First-principles data

crystal & symmetry & case & theory & result & experiment \\
\hline
MnFeNi$_{2}$ & Pmmm & (001) plane strained biaxially by +2% & LDA (VWN) & calculated band gap E$_{g}$ 0.00 eV & - \\
La2Ni7 & R-3m & -2% biaxial strain in the (0001) plane & DFT (PBEsol) & cell length a 4.852 angstrom; unit cell dimension c 36.99 angstrom; calculated density 9.098 g cm⁻³; mean nearest-neighbour distance 2.519 angstrom; shortest center-to-vertex distance in the Ni coordination polyhedron 2.422 angstrom; d$_{max}$ from Ni to its first coordination shell 2.801 angstrom & unstrained La2Ni7 (Ce2Ni7 type, P63/mmc): density = 8.36 g/cm³ (X-ray density, X-ray powder diffraction) \\